First-principles data

Crystal & Symmetry & Method & Calculated direct band gap [eV] \\
\hline
Na$_2$ZrF$_6$ (sodium hexafluorozirconate(IV)) & P$\bar{3}$1m, No. 162 & DFT (r2SCAN) & 7.880 \\